{"formula": "ZrTaRu₂", "sg": "Fm3̄m, no. 225", "xc": "r²SCAN", "average volume per atom [Å³/atom]": 16}
{"formula": "Rb₄CdAs₂", "sg": "Pnma, no. 62", "xc": "a learned potential, which relaxed it where DFT didn't", "volume from machine-learning force field relaxation without DFT refinement [Å³/atom]": 38.12, "formation energy E_f from a purely MLIP-based relaxation [eV per atom]": -0.430, "energy above hull after MLIP-only relaxation [meV atom⁻¹]": 28}
{"formula": "BaBeAs₂", "sg": "P2₁/m, no. 11", "xc": "PBE", "magnetic moment [μB per atom]": 0.0}
{"formula": "Li₂FeO₃", "sg": "Immm, no. 71", "xc": "r2SCAN+U", "average volume per atom [Å³/atom]": 8}
{"formula": "KPN2", "sg": "I-42d", "xc": "r²SCAN", "average volume per atom [Å³/atom]": 12}
{"formula": "LiCo₂FeS₄", "sg": "Pc, no. 7", "xc": "r²SCAN", "formation energy per atom [eV per atom]": -0.7}
{"formula": "M'-type DyTaO₄", "xc": "r²SCAN", "−ΔE_rxn with Si(s) [eV per Si atom]": 0.64, "first-step mass gain due to Si uptake [%]": 12.8}
{"formula": "monoclinic YBO₃", "xc": "G0W0@r2SCAN", "calculated difference between the direct and fundamental G0W0 band gaps without excitonic effects [eV]": 0.02}
{"formula": "Li₂Y₃Mn₂Te₈", "sg": "P3̄m1, no. 164", "xc": "PBE", "largest atomic magnetic moment [Bohr magnetons]": 3.97, "saturation magnetization [T]": 0.23, "modulus of the electron spin polarization P(EF) [%]": 100, "energy change from FM to the most stable non-FM ordering [meV per magnetic atom]": 20.3}
{"formula": "TiAl₂Ge", "sg": "I4̄m2, no. 119", "case": "NSP calculation", "xc": "r²SCAN", "bulk modulus B [GPa]": 115}
{"formula": "ZnGeN₂", "sg": "P4̄m2, no. 115", "xc": "HSE06", "calculated E_gap [eV]": 2.5, "experiment": "ZnGeN2 (orthorhombic, Pna21): band gap 3.3 eV"}
{"formula": "Ag4BaS3", "sg": "P4/mmm", "xc": "r2SCAN+rVV10", "magnetic moment [μB per atom]": 0.0}
{"formula": "ZnNiCo₃O₈", "sg": "R3m, no. 160", "xc": "r2SCAN+U", "average volume per atom [Å³/atom]": 10}
{"formula": "EuBiO₄", "sg": "C2/c, no. 15", "xc": "r2SCAN+rVV10", "formation energy per atom [eV per atom]": -2.0}
{"formula": "UO3", "sg": "P2/m", "xc": "r²SCAN", "ρ [g cm⁻³]": 6.40, "signed distance to the hull of all other phases (positive above) [meV atom⁻¹]": 24, "crystal binding energy relative to isolated atoms [eV per atom]": 6.71, "experiment": "UO3 (α, hexagonal, P-3m1): density 8.3 g/cm³"}
{"formula": "Cs₂Ni(PO₄)(OH)", "sg": "P2₁/m, no. 11", "xc": "r²SCAN", "formation energy per atom [eV per atom]": -1.9}